{"formula": "KHTeOF4", "sg": "P2_1, No. 4", "xc": "r²SCAN", "refractive index with the optical electric field at polar angle 25° from the z-axis and azimuthal angle 180° from the x-axis": 1.460, "nb": 1.511, "refractive index with the optical electric field at polar angle 65° from the z-axis and azimuthal angle 0° from the x-axis": 1.522}
{"formula": "LiVO2", "sg": "C2/m, No. 12", "case": "calculated at 600 K", "xc": "r2SCAN+U", "κ-weighted median phonon group velocity for transport along the least conductive direction [km s⁻¹]": 2.7, "median heat-carrier lifetime in the least thermally conductive direction [ps]": 1.7}
{"formula": "beta-BaCu4S3", "xc": "r²SCAN", "formation energy per atom [eV atom⁻¹]": -0.79}
{"formula": "Sr3La(CN2)2F5", "sg": "Cm, No. 8", "xc": "r²SCAN", "remark": "signs depend on the cell's orientation", "piezoelectric stress coefficient e31 [C/m2]": 0.09, "piezoelectric stress coefficient e32 [C/m2]": -0.08, "piezoelectric stress coefficient e33 [C/m2]": 0.11, "piezoelectric stress coefficient e35 [C/m2]": -0.04}